First-principles data

formula & symmetry & functional & computed direct gap Eg^dir [eV] \\
\hline
Ag6Se2S & P42/mnm, No. 136 & DFT (r2SCAN) & 0.83 \\